First-principles data

## AlMe2Cl adsorbed on GaN(0001), with OH on three in four of the top Ga atoms and H2O on the rest, undissociated, 0.95 molecules/nm²
HSE06-D3//r²SCAN+rVV10 results
remark: not checked against measurements; the slab has an unscreened polarization field; the surface is metastable, as it has a lower form
adsorption energy (against half a free [AlMe2Cl]2 molecule): -1.09 eV

## amorphous In-Ga-Zn oxide (In:Ga:Zn = 4:1:1), Ga atom (with a share of the trapped electrons; neighbours O at 1.81, 1.87 and 1.93 Å; nearest metal In at 2.90 Å; 1.49 Å from the defect) at an O vacancy (charge 0; the missing O was bonded to 3 In and 1 Ga; nearest metals Ga at 1.5 Å, In at 1.8 Å, In at 2.3 Å, In at 2.8 Å and In at 3.8 Å)
LAK ΔSCF on r²SCAN geometries results
remark: not checked against measurements; a learned potential made the glass
core-level Ga 2p binding-energy shift (relative to its element's mean in the defect-free film): -0.31 eV

## In-doped wurtzite Al$_{0.75}$Sc$_{0.25}$N with In on 12.5% of cation sites, 0 GPa, Al$_{30}$Sc$_{12}$In$_6$N$_{48}$ quasirandom supercell, single configuration, one polar domain
HSE06 results
remark: not checked against measurements
elastic constant C11: 310 GPa
elastic constant C12: 141 GPa
elastic constant C13: 124 GPa
elastic constant C33: 246 GPa
elastic constant C44: 95 GPa

## AlN (P6$_3$mc), B4 phase, fixed isotropic pressure 4 GPa, shear plane (0001), shear direction [1$\bar{1}$00], all other stresses relaxed, hydrostatic state as the reference for stress and strain
r2SCAN results
distance between the Al-N neighbours that the load stretches most (at 0% shear strain): 1.875 Å
distance between the Al-N neighbours that the load stretches most (at 1.4% shear strain): 1.879 Å
distance between the Al-N neighbours that the load stretches most (at 3.5% shear strain): 1.884 Å
distance between the Al-N neighbours that the load stretches most (at 7% shear strain): 1.894 Å
distance between the Al-N neighbours that the load stretches most (at 10.5% shear strain): 1.904 Å
distance between the Al-N neighbours that the load stretches most (at 14% shear strain): 1.914 Å

## Sc-doped wurtzite AlN with Sc on 25% of cation sites, (0001) film, in-plane biaxial strain -1%, a single quasi-random Al$_{36}$Sc$_{12}$N$_{48}$ configuration
r2SCAN results
remark: not checked against measurements
longitudinal sound speed along c at open circuit: 9.59 km/s

## 4H-SiC (P6$_3$mc), O interstitial adjacent to a Be atom occupying a Si lattice site (O$_{\mathrm{i}}$–Be$_{\mathrm{Si}}$), 4H polytype, charge -2, Cs symmetry, local vibrational mode: the highest of 5, mainly a stretch of C-O
r2SCAN results
harmonic wavenumber: 1177 cm-1
harmonic wavenumber (¹⁸O in place of ¹⁶O at the defect's O): 1147 cm-1
harmonic wavenumber (¹³C in place of ¹²C at a C 1.42 Å from the defect's O): 1158 cm-1

## nitrogen substituting for oxygen in amorphous indium gallium zinc oxide (In:Ga:Zn = 1:2:1), O site, defect-free cell: d(O–Ga) = 1.88 Å, d(O–Zn) = 2.03, 2.12 Å, d(O–In) = 2.32 Å
HSE06 (relaxed in HSE06) results
remark: a learned potential made the glass; not checked against measurements, and a related check on crystals missed; one site in one model
effective correlation energy U: -0.48 eV

## bare CoSi2(111), ending in a Si-Co-Si trilayer, C atom (bonded to 2 H, O and C) of intact adsorbed EtOH, coverage 0.91 per nm²
PBEsol ΔSCF on r²SCAN+rVV10 geometries results
remark: its lab check passed, but had no case like this
core-level C 1s binding energy (from the Fermi level, calibrated to one measured line): 286.76 eV

## ordered Hf$_{0.5}$Zr$_{0.5}$O$_2$ (Pc), Hf vacancy (VHf), polar orthorhombic, layer-by-layer Hf/Zr ordering on (001), defect charge -3, total spin 1/2, defect point group ≈ C1
PBEsol on HSE06 geometries results
remark: this charge is never the stable one
net spin on all the Hf atoms: -0.01 electrons
net spin on all the O atoms: 1.01 electrons
net spin on all the Zr atoms: 0.00 electrons

## gaseous GeHCl2, name: dichlorogermyl radical
binary-encounter-Bethe (BEB) theory on Hartree-Fock orbitals with an ωB97M-V threshold results
remark: not checked against measurements
total electron-impact ionization cross section at 10 eV: 0.0787 Å²
total electron-impact ionization cross section at 12 eV: 0.297 Å²
total electron-impact ionization cross section at 15 eV: 1.35 Å²
total electron-impact ionization cross section at 20 eV: 3.85 Å²
total electron-impact ionization cross section at 30 eV: 7.08 Å²
total electron-impact ionization cross section at 50 eV: 9.46 Å²

## gaseous Ta(O)H2, name: dihydridooxotantalum
B2GP-PLYP-D3(BJ)//ωB97X-D3(BJ) results
remark: not checked against measurements; a ground state's spin is unsure
adiabatic electron affinity: 1.20 eV
anion vertical detachment energy: 1.38 eV

## TaSi$_2$ (P6$_2$22), W atom occupying a Si lattice site (WSi)
optB86b-vdW on r²SCAN geometries results
remark: not checked against measurements
solution energy (against bulk W and bulk Si): 2.49 eV

## an O vacancy with added 2 F near the interface of amorphous HfO2 on amorphous InGa3Zn2O8, 5.8 Å into the amorphous HfO2 from interface 1
HSE06 results
remark: one site in one model; a lower structure may be missing; not checked against measurements
binding energy (positive if bound) relative to 2 free F atoms (Fermi level at the VBM of amorphous InGa3Zn2O8): 3.21 eV
binding energy (positive if bound) relative to 2 free F atoms (Fermi level at mid-gap of amorphous InGa3Zn2O8): 6.07 eV
binding energy (positive if bound) relative to 2 free F atoms (Fermi level at the CBM of amorphous InGa3Zn2O8): 8.93 eV

## HCl-mediated Mo–O bond scission in the MoO$_3$ model cluster MoO$_2$(OH)-OMoO$_2$OH in water, 3 more waters included explicitly, 1 mol dm⁻³ etchant with its components already associated, metal first takes up the new ligand
r²SCAN-D4/SMD//B3LYP-D4 results
remark: this method missed its lab check; the metal has fewer neighbors than in many solids, so may react far more easily than its film; the metal may hold too few waters; ωB97M-V's barriers on metals are below measured ones; forms with a further bridge, which can be much lower, were left out
Gibbs energy barrier at 25 °C (largest rise from the reactants or any minimum reached first): 80.5 kJ/mol
log10 of the Eyring rate per bond in s⁻¹ (25 °C, 1 mol/L of preassociated etchant): -1.3

## the reaction cyclo[CH(SiI3)CHCHCHCH]* → cyclo[CH(SiI2)CHCHCHCH]* + I* on Si-terminated tetragonal MoSi2(112)
harmonic transition-state theory on RPBE//rev-vdW-DF2 results
remark: the barrier may be too low, as DFT didn't follow the whole path
log10 of the forward rate constant in s⁻¹ (200 °C): 7.4
log10 of the forward rate constant in s⁻¹ (300 °C): 8.4
log10 of the forward rate constant in s⁻¹ (400 °C): 9.1
log10 of the reaction probability per collision from the gas (300 °C): -7.2

## Si, Al at a substitutional site (AlSi), charge -1, atom: Si with 3 Si at 2.34 Å and 1 Al at 2.41 Å, 2.4 Å from the defect
PBEsol ΔSCF on r²SCAN geometries results
remark: such values missed their lab check; one k-point can split like atoms by about 0.3 eV; the frozen core may make Si's shifts 10 to 20% too large
core-level Si 2p binding-energy shift (relative to the perfect crystal): -0.78 eV

## Si$_3$N$_4$/Al$_{0.25}$Ga$_{0.75}$N structure with polar interfaces, Si atom (bonded to 3 N at 1.71 to 1.74 Å and 1 Si at 2.41 Å; 2.0 Å from the defect's centre; 0.7 Å into the amorphous Si3N4 from the interface at the N face (000-1) of Al0.25Ga0.75N) at an N vacancy (charge -1; 1.4 Å into the amorphous Si3N4 from the interface at the N face (000-1) of Al0.25Ga0.75N) in a stack
HSE06 results
remark: one small model of the interface
intrinsic-atomic-orbital (IAO) charge of Si (ground state): 1.15 e

## surface reaction Ta(CH$_3$)(NH)Cl$_2$(ads) + H(ads) → Ta(NH)Cl$_2$(ads) + CH$_4$(ads) on N-terminated ε-TaN(10$\bar{1}$1)
rev-vdW-DF2 results
remark: this method missed its lab check; the barrier may be far too high, as the path may not begin at the reactant's lowest pose
activation barrier from the separately adsorbed reactants: 1.47 eV

## gaseous ZnCl(OiPr), name: chloro(isopropoxo)zinc
r²SCAN-D4//ωB97X-D3(BJ) results
remark: not checked against measurements
vertical ionization energy: 9.43 eV
adiabatic electron affinity: 0.86 eV
anion vertical detachment energy: 2.28 eV

## gas-phase reaction Sn(NMe2)4 → SnH(NMe2)3 + MeN=CH2
transition-state theory on r²SCAN-D4//PBE0-D3(BJ) results
remark: not checked against measurements
log10 of the high-pressure rate constant in s⁻¹ (200 °C): -9.1
log10 of the high-pressure rate constant in s⁻¹ (300 °C): -5.0
log10 of the high-pressure rate constant in s⁻¹ (400 °C): -2.2

## gas-phase abstraction WH2Cp2 + CH3 → WHCp2 + CH4
transition-state theory with Eckart tunneling on PW6B95-D3(BJ)//ωB97X-D3(BJ) results
remark: not checked against measurements; strong spin-orbit coupling is left out
log10 of the rate constant in cm³ molecule⁻¹ s⁻¹ (100 °C, high-pressure limit): -13.0
log10 of the rate constant in cm³ molecule⁻¹ s⁻¹ (200 °C, high-pressure limit): -12.8
log10 of the rate constant in cm³ molecule⁻¹ s⁻¹ (300 °C, high-pressure limit): -12.6
log10 of the rate constant in cm³ molecule⁻¹ s⁻¹ (400 °C, high-pressure limit): -12.5

## amorphous form of Ga$_2$O$_3$, Ga atom (bonded to 5 O at 1.85 to 2.24 Å), non-defective cell, melt-quench realization 3
r²SCAN with semicore states results
remark: such values missed their lab check; a learned potential made the glass; the sign means little, as η is near 1
quadrupole coupling C_Q of ⁷¹Ga: -16.8 MHz

## a-InGaZnO (In:Ga:Zn = 2:2:1), O atom (bonded to 2 In, 1 Ga and 1 Zn; to 1 In, 1 Ga and 1 Zn without the defect; 3.71 Å from the defect) at interstitial H (charge +1; as a hydroxyl; nearest metals Ga at 2.2 Å, Ga at 2.5 Å, Ga at 2.7 Å, In at 2.8 Å and Ga at 3.3 Å)
LAK on r²SCAN geometries results
remark: such values missed their lab check; a learned potential made the glass
quadrupole coupling C_Q of ¹⁷O: -2.76 MHz

## gas-phase reaction Al(NHMe)3 → AlH(NHMe)2 + HN=CH2
PBE0-D3(BJ) results
remark: not checked against measurements; the saddle lies below the separated products
activation enthalpy at 298 K (one step): 185.0 kJ/mol
activation entropy at 298 K and 1 bar (one step): -6 J/(mol K)